crystal	functional	remark	result
Ta on W's site in free-standing monolayer WS2 (2H) under 4% biaxial tension	r2SCAN+rVV10	not checked against measurements	neutral formation energy from bcc Ta and bcc W -1.24 eV
an adatom of Zr on free-standing monolayer 2H-MoSe2	rev-vdW-DF2	the same atoms are lower as another defect; not checked against measurements	charge-neutral formation energy, hcp Zr reference 3.75 eV
Ti on W's site in free-standing monolayer WSe2 (2H) under 2% biaxial compression	r2SCAN+rVV10	a lower bound, as the guest's own compounds aren't counted; not checked against measurements	E_form (neutral, W-rich, hcp Ti reservoir) -0.68 eV; E_form (neutral, Se-rich, hcp Ti reservoir) -2.26 eV